Simulation summary

| formula | system | method | remark | isotropic hyperfine coupling constant of ⁶⁷Zn [MHz] | ⁶⁷Zn dipolar hyperfine coupling T (A∥ = a_iso + 2T) [MHz] |
|---|---|---|---|---|---|
| wurtzite zinc oxide | Ni_{Zn}, charge 0, spin 1, about Cs symmetry, nucleus: Zn with 4 O at 1.97 to 1.98 Å, 3.28 Å from the atom with the most spin, mean of 2 alike | r²SCAN on HSE06 geometries | rough, as it's sensitive to the k-mesh; the isotropic part lacks core polarization | -1.52 | 0.14 |